Simulation summary

At the SevenNet-0 (machine-learned potential) level, cubic trizinc diantimonide [Pn-3m] shows a cell volume per atom of 26 Å3/atom.
At the DFT (PBEsol) level, cubic Li3Cd [Fm-3m] shows a cell volume per atom of 18 Å3/atom.